Ba$_{2}$Tl$_{3}$Sn (space group P3m1) by phonons alone in r²SCAN, at 300 K → electronic mean free path ℓ at room temperature calculated with r²SCAN 2.4 nm
Rb$_{2}$SnBr$_{4}$ (space group Cmce) by r²SCAN+rVV10 (remark: or more) → hole effective mass in the heaviest direction 50 m0
Hf4RuPd (space group P4/mmm) by anisotropic Eliashberg theory in PBEsol → T$_{c}$ (aniso. Eliashberg) 0.5 K
Ba$_{5}$In$_{3}$Ga$_{2}$Bi (space group P$\bar{6}$m2) by r²SCAN → theoretical density 6.05 g/cm3, E$_{coh}$ 3.00 eV/atom, total density of states (TDOS) at E$_{F}$ 0.226 per eV per atom
Li$_{2}$PtH$_{6}$ (lithium hexahydridoplatinate(IV)) (space group Fm$\bar{3}$m) by r²SCAN+rVV10 → cell volume per atom 8.2 A^3/atom
LaAuCd (space group P-62m) by r²SCAN+rVV10 → charge-current spin polarization P$_{j}$ (majority spin positive) 0.0 %, range of the plasma energy ħω_p over all directions (highest minus lowest) 0.85 eV
RbNa2Bi (space group Pmmn) by r²SCAN+rVV10 → cell volume per atom 37.2 A^3/atom
CaAuCd (space group Pnma) by r²SCAN, from the optical spectrum → free-carrier plasma energy 4.50 eV
MoTcZn (space group I4mm) by GGA-PBEsol → Allen–Dynes logarithmic average frequency 17.1 meV, clean-limit London penetration depth 62 nm, ξ$_{clean}$ 19 nm, superconducting gap variation over the Fermi surface 49 %, electron–phonon coupling constant times mean square phonon energy 373 meV²
ThCo2Ge2 (space group P4/nmm) by r²SCAN → theoretical density 10.00 g/cm3, energy above the convex hull of competing phases 47 meV/atom, E$_{coh}$ 5.15 eV/atom, total density of states (TDOS) at E$_{F}$ 0.67 per eV per atom
Na$_{2}$O$_{2}$ (sodium peroxide) (space group R$\bar{3}$) by r²SCAN+rVV10 → E$_{f}$ -1.11 eV/atom; vs experiment: Na2O2 (hexagonal, P-62m): formation enthalpy = -513.2 kJ/mol (298 K)
Au$_{2}$P$_{3}$ (space group C2/m) by r²SCAN → E$_{f}$ -0.17 eV/atom; vs experiment: formation enthalpy = -24.1 kcal/mol, or -0.209 eV/atom (single crystal, 298 K)
Nb$_{3}$GaC$_{2}$ (space group R3m) by PBEsol, harmonic → PBEsol frequency of the lowest zone-center optical mode (imaginary given as negative) 104 cm^-1, PBEsol wavenumber of the highest mode at q = 0 with no LO-TO correction 653 cm^-1, min ω$_{ph}$(q) over cell-doubling q (PBEsol, < 0 if imaginary) 63 cm^-1, PBEsol minimum phonon frequency ω$_{min}$ (negative if imaginary, otherwise set to 0) 0 cm^-1, highest phonon frequency calculated with PBEsol 665 cm^-1, average phonon frequency (PBEsol) 338 cm^-1
Cs2GeBrCl3 (space group Aem2) by r²SCAN+rVV10 → cell volume per atom 35.0 A^3/atom
YGe$_{2}$Br$_{6}$F (space group P$\bar{6}$m2) by r²SCAN+rVV10 → cell volume per atom 30.1 A^3/atom
ScAgAu$_{3}$ (space group Cm) by phonons alone in r²SCAN, at 300 K → electronic mean free path ℓ at room temperature calculated with r²SCAN 16.5 nm